First-principles data

* dissociation of adsorbed PH₃ into adsorbed PH₂ and H on the Ni/Si-terminated NiSi(111) surface: harmonic transition-state theory on optB88-vdW//rev-vdW-DF2 (remark: the same calculation in rev-vdW-DF2 missed its lab check on barriers) base-10 logarithm of the forward reaction rate constant in s⁻¹ at 200 °C 9.1, base-10 logarithm of the forward reaction rate constant in s⁻¹ at 300 °C 9.7, base-10 logarithm of the forward reaction rate constant in s⁻¹ at 400 °C 10.1, log10 of the reverse rate coefficient in s⁻¹ per surface site at 300 °C, for unit coverages of the reacting species 2.4, log10 of the reactive sticking coefficient at 300 °C -0.3
* bare (100)-oriented MgO substrate, etch step *MgF + HF(g) → *MgF-F + H (on 1 O) (HF splitting its H-F bond; once the site has reacted with 1 HF), 1.41 nm² surface cell: HSE06-D3(BJ)//r2SCAN+rVV10 theoretical band gap of the thin slab before the reaction step, including surface states 4.92 eV, highest occupied orbital energy of the initial slab on the absolute vacuum scale -6.66 eV, slab LUMO energy vs. vacuum before the reaction step -1.74 eV
* F on O's site in amorphous In-Zn oxide (In:Zn = 2:1), charge -1, as a fluoride ion, with two electrons trapped near it, with F bonded to In at 2.21 Å, In at 2.34 Å, In at 2.40 Å, In at 2.46 Å: r2SCAN meta-GGA (remark: a learned potential made the glass; in a larger cell the conduction band may take its electrons) highest harmonic LVM wavenumber of the defect in a rigid host 357 cm^-1, QTAIM charge of that F atom -0.82 e
* CNC(CH₂)NC(ads) on Ni(111): rev-vdW-DF2 (remark: this method missed its lab check) formation energy (gas-phase references: CH₄, NH₃, H₂) 6.10 eV
* non-crystalline In-Zn oxide of metal composition In:Zn = 1:5, O atom (bonded to 1 In and 3 Zn at 1.93 to 2.26 Å), quenched sample no. 1, free of defects: LAK on r2SCAN geometries (remark: such values missed their lab check; a learned potential made the glass; the sign means little, as η is near 1) oxygen-17 quadrupolar coupling C_Q 0.73 MHz
* aqueous cleavage of the In-O bond of [In(OH)3-OSi(OH)3]⁻ (a cluster model of a silicate of In) by HF with H3O⁺, pathway with the new ligand coordinating to the metal first, 3 additional explicit waters, preformed etchant complex at 1 mol/L: LC-ωPBE-D3(BJ)/SMD//B3LYP-D4 (remark: this method missed its lab check; the change with temperature is unreliable; the metal has fewer neighbors than in many solids, so may react far more easily than its film; the metal may hold too few waters; ωB97M-V's barriers on metals are below measured ones; forms with a further bridge, which can be much lower, were left out) log10(k_Eyring/s⁻¹) per bond at 80 °C with 1 mol/L pre-associated etchant 8.0
* gas-phase dissociation HfI(NMe2) → HfI + NMe2: PBE0-D3(BJ)//ωB97X-D3(BJ) (remark: not checked against measurements) bond cleavage energy at 0 K 4.14 eV
* RuH₂(PF₃)₂* dissociation into RuH₂(PF₃)* and PF₃* on Ru(0001): harmonic transition-state theory on rev-vdW-DF2 (remark: this method missed its lab check on barriers; a ligand is bound by another atom than usual; an earlier saddle may be higher) base-10 logarithm of the forward reaction rate constant in s⁻¹ at 200 °C 8.3, base-10 logarithm of the forward reaction rate constant in s⁻¹ at 300 °C 9.1, base-10 logarithm of the forward reaction rate constant in s⁻¹ at 400 °C 9.7